## monoclinic ScAsSe3 [P21/m]
DFT-PBEsol results
theoretical energy gap: 0.75 eV

## AlB2-type VB2 [P6/mmm], +1.5% [0001]/[1-100] shear strain
DFT (LDA) results
N(E) within ~0.2 eV of E_F: 0.390 states/eV per atom
⟨v_F⟩: 5.036 10⁵ m/s
strain energy: 1.329 meV per atom
shear stress: 3.779 GPa

## RaCd2Sb2 [P-3m1]
DFT-PBEsol results
c33: 66.34 GPa
c44: 7.00 GPa
Poisson's ratio (Voigt–Reuss–Hill average): 0.343
polycrystalline longitudinal elastic wave velocity v_l: 2.903 km/s
shear sound speed (polycrystalline): 1.419 km/s
θ_D^el: 148.4 K

## tetragonal Mg2Sc2Cu3Zn [P-4m2]
r²SCAN+SOC results
enthalpy of formation: -0.24 eV per atom